Calculated properties

- RbCdIrBr4Cl2 [C2, #5], +1.2% equibiaxial strain in (100): DFT (PBEsol) static dielectric constant κ 7
- Sc4Al3GaO12 [P-1, #2]: DFT (PBEsol) static dielectric constant κ 20
- Ag2CdZn3Ga2S8 [P1]: DFT (PBEsol) static dielectric constant κ 9
- Al3BN4 [P-43m]: r2SCAN+D4 static dielectric constant κ 10
- CaBO3 [P1, #1]: r2SCAN meta-GGA static dielectric constant κ 7
- CsICl6 [R-3m, #166]: DFT-LDA static dielectric constant κ 9
- ordered MgSe0.4Te0.6 [I-4m2, #119], -0.8% uniaxial deformation along [001]: r2SCAN meta-GGA static dielectric constant κ 7
- YAgTeSe [Cmm2, #35]: r2SCAN+D3(BJ)-ATM (remark: doubtful) static dielectric constant κ 18
- Cs3TeO4F [P-43m, #215], -1.5% equibiaxial strain in (111): DFT (PBEsol) static dielectric constant κ 8
- CdZn3SeTe3 [Amm2, #38]: DFT (PBEsol) (remark: doubtful) static dielectric constant κ 12
- Cd2Zn4TeSSe4 [P1, #1]: DFT (PBEsol) (remark: doubtful) static dielectric constant κ 11
- Mg2Zn4S2Te3Se [C2, #5]: DFT (PBEsol) (remark: doubtful) static dielectric constant κ 10
- Y2InAlS6 [R3]: DFT (PBEsol) static dielectric constant κ 19
- MgAl2SnO6 [R3, #146], (0001)-plane biaxial strain: +1.5%, cell clamped out of plane: DFT (PBEsol) static dielectric constant κ 12
- LaTe2 [C2/m]: DFT (PBEsol) (remark: doubtful) static dielectric constant κ 27
- CsRbYInO4 [P2/m]: DFT (PBEsol) static dielectric constant κ 16
- SrSiF6 [R-3, #148]: r2SCAN+D3(BJ)-ATM static dielectric constant κ 6
- Ca2GeO4 [Pbam, #55]: r2SCAN meta-GGA static dielectric constant κ 38
- KMgCdInSe2S2 [C2, #5]: DFT (PBEsol) static dielectric constant κ 9
- SrZn2F6 [C2/m], -1.2% biaxial strain in the (001) plane: r2SCAN meta-GGA static dielectric constant κ 7
- SrCa5Se6 [C2/m, #12]: r2SCAN meta-GGA static dielectric constant κ 11
- CaY2O4 [Fd-3m, #227]: r2SCAN meta-GGA static dielectric constant κ 13
- ordered Mg0.5Cd0.5Te [P-4m2, #115]: DFT (PBEsol) static dielectric constant κ 10
- YHfSbO6 [P312]: r2SCAN meta-GGA static dielectric constant κ 15
- Zn2ScAl3O8 [R-3m, #166]: DFT (PBEsol) static dielectric constant κ 11
- K2Li2TiSe4 [C222]: r2SCAN+D3(BJ)-ATM static dielectric constant κ 9
- Na2Pb2S3 [C2/m, #12], +0.75% uniaxial deformation along [001]: DFT (PBEsol) static dielectric constant κ 38
- InVO4 [I41/amd, #141]: DFT (PBEsol) static dielectric constant κ 21
- MgZn2F6 [P-31m], at 8 GPa: r2SCAN meta-GGA static dielectric constant κ 7
- B4As3P [P-43m, #215]: AM05 (remark: doubtful) static dielectric constant κ 10
- KGaGeS4 [I-4, #82]: DFT (PBEsol) static dielectric constant κ 8
- RbK2NaBr4 [P2/m, #10]: DFT (PBEsol) static dielectric constant κ 7